Calculated properties

- Cd3S3SeZn [#8], (010) slab, 4.1 Å film: optB88-vdW computed minimum direct energy gap 2.404 eV
- strontium oxide SrO3 [#41]: PBEsol computed minimum direct energy gap 2.256 eV
- Cd2MgSe2Te [#156], (11-20) slab, 8.7 Å film: r2SCAN computed minimum direct energy gap 2.098 eV
- YAlCO [R-3m], (11-20) surface, 5.2 Å film: HSEsol computed minimum direct energy gap 0.985 eV
- francium lithium arsenide FrLi2As, (010)-oriented slab, about 14 Å thick (on the ordered crystal's own axes): HSE06 computed minimum direct energy gap 1.201 eV
- GeSiSn [#74]: HSE06 (remark: doubtful) computed minimum direct energy gap 0.445 eV
- Al3As2Ga2Sb3 [#160], (11-20) slab, 4.2 Å film: TASK computed minimum direct energy gap 2.356 eV
- AgBiSTe [#129], (100) slab, 4.7 Å film: HSE06 computed minimum direct energy gap 1.076 eV
- AlBN2 [#7], (010) slab, 16.9 Å film: HISS computed minimum direct energy gap 5.297 eV
- beryllium silver tin sulfide BeAg2SnS4 [#121], (100) slab, 7.9 Å film: HSE06 computed minimum direct energy gap 1.692 eV
- AtLaO [#129]: HSE06+D3 computed minimum direct energy gap 4.306 eV
- Zr2N2O [I4/mmm], (100) surface, 8.0 Å film: HSE06 computed minimum direct energy gap 3.780 eV